HSE06 with spin-orbit coupling run on ordered In0.125Ga0.875N (No. 8) finished: electron density-of-states effective mass on the n side = 0.20 m_e, theoretical E_g^dir − E_g = 0.00 eV
HSE06 with spin-orbit coupling run on Ag3CuZnBeSi2Se7S (P1) finished: electron density-of-states effective mass on the n side = 0.21 m_e, theoretical E_g^dir − E_g = 0.01 eV
HSE06 with spin-orbit coupling run on BeZnSnGeAs4 (No. 82) finished: electron density-of-states effective mass on the n side = 0.57 m_e, theoretical E_g^dir − E_g = 0.04 eV